DFT results

With r2SCAN+rVV10, we obtain for Ba-substituted m-phase ZrO2 (P21/c) with a Ba cation fraction of 3.12% and a compensating O-vacancy fraction of 1.56% (epitaxially strained to the (111) plane of the polar phase at +2% biaxial strain, in its own lowest-energy orientation, single Zr31BaO63 SQS) a CN_eff(Ba) of 6.3, a mean interatomic distance from Ba to its bonded neighbors of 2.585 Å, a CN_eff(Zr) of 6.6, a mean interatomic distance from Zr to its bonded neighbors of 2.138 Å, a CN_eff(O) of 3.3 and a mean interatomic distance from O to its bonded neighbors of 2.136 Å.
Calculations on Ba-substituted m-phase HfO2 (P21/c) with a Ba cation fraction of 3.12% and a compensating O-vacancy fraction of 1.56% (epitaxially strained to the (001) plane of the polar phase at 0% biaxial strain, in its own lowest-energy orientation, single Hf31BaO63 SQS) with r2SCAN+rVV10 yield a CN_eff(Ba) of 5.8, a mean interatomic distance from Ba to its bonded neighbors of 2.544 Å, a CN_eff(Hf) of 6.6, a mean interatomic distance from Hf to its bonded neighbors of 2.123 Å, a CN_eff(O) of 3.3 and a mean interatomic distance from O to its bonded neighbors of 2.124 Å.